First-principles data

## ScFe₂Ga in Pmma, No. 51
r2SCAN meta-GGA results
occupation n_4p per Ga atom: 2.6
centroid of the occupied Ga 4p PDOS (E_F = 0): -2.86 eV

## Cu₅AlGe in P4/mmm, No. 123
r2SCAN meta-GGA results
occupation n_3d per Cu atom: 9.7
centroid of the occupied Cu 3d PDOS (E_F = 0): -3.50 eV
occupation n_3p per Al atom: 2.9
centroid of the occupied Al 3p PDOS (E_F = 0): -3.72 eV
occupation n_4s per Ge atom: 1.6
centroid of the occupied Ge 4s PDOS (E_F = 0): -9.39 eV

## PtZnSn in Pnma, No. 62
r2SCAN meta-GGA results
occupation n_5p per Sn atom: 2.8
centroid of the occupied Sn 5p PDOS (E_F = 0): -3.69 eV

## Ag₅S in Cmmm, No. 65
r2SCAN meta-GGA results
occupation n_4d per Ag atom: 9.9
centroid of the occupied Ag 4d PDOS (E_F = 0): -4.62 eV
occupation n_3p per S atom: 4.9
centroid of the occupied S 3p PDOS (E_F = 0): -3.63 eV

## Zr2ZnGa3 in R-3m
r2SCAN meta-GGA results
occupation n_4p per Ga atom: 2.5
centroid of the occupied Ga 4p PDOS (E_F = 0): -3.80 eV

## LaHfNi2 in P4/mmm
r2SCAN meta-GGA results
occupation n_3d per Ni atom: 8.8
centroid of the occupied Ni 3d PDOS (E_F = 0): -2.00 eV

## Ba₂ScPt₇As₃ in I4̄m2, No. 119
r2SCAN meta-GGA results
occupation n_5p per Ba atom: 6.0
centroid of the occupied Ba 5p PDOS (E_F = 0): -12.94 eV
occupation n_3d per Sc atom: 1.7
centroid of the occupied Sc 3d PDOS (E_F = 0): -3.15 eV
occupation n_5d per Pt atom: 9.0
centroid of the occupied Pt 5d PDOS (E_F = 0): -3.26 eV

## YbAl2Ge2 in P-3m1
r2SCAN meta-GGA results
occupation n_5d per Yb atom: 1.8
centroid of the occupied Yb 5d PDOS (E_F = 0): -4.21 eV
occupation n_4f per Yb atom: 13.8
centroid of the occupied Yb 4f PDOS (E_F = 0): -0.27 eV
occupation n_3p per Al atom: 1.8
centroid of the occupied Al 3p PDOS (E_F = 0): -4.83 eV

## orthorhombic molybdenum(VI) fluoride
r2SCAN+rVV10 results
occupation n_4d per Mo atom: 2.9
centroid of the occupied Mo 4d PDOS (E_VBM = 0): -3.57 eV
occupation n_2p per F atom: 5.4
centroid of the occupied F 2p PDOS (E_VBM = 0): -1.38 eV

## Sc₆Sb₂P in P6̄2m, No. 189
r2SCAN meta-GGA results
occupation n_3p per P atom: 4.0
centroid of the occupied P 3p PDOS (E_F = 0): -3.91 eV

## Na₂AmCl₆ in P4₂/mnm, No. 136
r2SCAN+rVV10 results
occupation n_6d per Am atom: 2.1
occupation n_5f per Am atom: 6.0
centroid of the occupied Am 5f PDOS (E_VBM = 0): -1.22 eV
occupation n_3p per Cl atom: 5.4
centroid of the occupied Cl 3p PDOS (E_VBM = 0): -1.56 eV

## TlLuMnSe₃ in Cmcm, No. 63
r2SCAN+rVV10 results
occupation n_6s per Tl atom: 1.9
centroid of the occupied Tl 6s PDOS (E_VBM = 0): -4.50 eV
occupation n_6p per Tl atom: 0.9
occupation n_5d per Lu atom: 2.0
occupation n_4f per Lu atom: 14
centroid of the occupied Lu 4f PDOS (E_VBM = 0): -4.55 eV

## Ag₅GaSn in C2/c, No. 15
r2SCAN meta-GGA results
occupation n_5s per Sn atom: 1.6
centroid of the occupied Sn 5s PDOS (E_F = 0): -7.49 eV
occupation n_5p per Sn atom: 3.1
centroid of the occupied Sn 5p PDOS (E_F = 0): -3.28 eV

## La₂Pt₃Al₄Si₂ in Cmmm, No. 65
r2SCAN meta-GGA results
occupation n_3p per Al atom: 2.1
centroid of the occupied Al 3p PDOS (E_F = 0): -3.57 eV
occupation n_3p per Si atom: 2.8
centroid of the occupied Si 3p PDOS (E_F = 0): -3.14 eV

## BiAlTeO₆ in P3̄1c, No. 163
r2SCAN meta-GGA results
occupation n_5s per Te atom: 0.7
centroid of the occupied Te 5s PDOS (E_VBM = 0): -10.00 eV
occupation n_5p per Te atom: 1.3
centroid of the occupied Te 5p PDOS (E_VBM = 0): -5.96 eV
occupation n_2p per O atom: 5.1
centroid of the occupied O 2p PDOS (E_VBM = 0): -3.21 eV

## Sc₄Co₃Zn in P4/mmm, No. 123
r2SCAN meta-GGA results
occupation n_3d per Sc atom: 2.0
centroid of the occupied Sc 3d PDOS (E_F = 0): -1.71 eV
occupation n_3d per Co atom: 7.9
centroid of the occupied Co 3d PDOS (E_F = 0): -1.89 eV
occupation n_3d per Zn atom: 9.9
centroid of the occupied Zn 3d PDOS (E_F = 0): -7.30 eV